ωB97M-V//ωB97X-D3(BJ) predicts that the gas-phase dissociation TeH(OSiMe3)⁺ → TeH + OSiMe3⁺ (rearranged) (remark: not checked against measurements) has a fragmentation energy at 0 K of 0.53 eV. ωB97M-V//ωB97X-D3(BJ) predicts that NiOBr⁺(g) dissociating from its rearranged geometry to NiO⁺(g) and Br(g) (remark: not checked against measurements) has a fragmentation energy at 0 K of 2.21 eV. ωB97M-V//ωB97X-D3(BJ) predicts that the gas-phase dissociation CrF5⁺ (in loosely held pieces) → CrF4 + F⁺ (remark: not checked against measurements; a ground state's spin is unsure; spin-contaminated) has a fragmentation energy at 0 K of 5.36 eV. ωB97M-V//ωB97X-D3(BJ) predicts that loss of Cl⁻ from gaseous RuCl2(CO)⁻ to give RuCl(CO) (remark: not checked against measurements; a ground state's spin is unsure) has a fragmentation energy at 0 K of 2.97 eV. ωB97M-V//ωB97X-D3(BJ) predicts that the gas-phase dissociation SiCl2(OEt)⁺ → SiCl2⁺ + OEt (remark: not checked against measurements; a structure keeps a stray imaginary mode) has a fragmentation energy at 0 K of 5.43 eV. ωB97M-V//ωB97X-D3(BJ) gives the gas-phase dissociation SiMe2(NHtBu)⁺ → SiMe(NHtBu) + CH3⁺ (remark: not checked against measurements) a fragmentation energy at 0 K of 6.37 eV. ωB97M-V//ωB97X-D3(BJ) predicts that the dissociation of gas-phase AlCl2Br⁺ into AlClBr⁺ and Cl (remark: not checked against measurements) has a fragmentation energy at 0 K of 1.73 eV. ωB97M-V//ωB97X-D3(BJ) predicts that the gas-phase dissociation of the weakly bound complex NHCl2⁻ into NCl2 and H⁻ (remark: not checked against measurements) has a fragmentation energy at 0 K of 4.88 eV.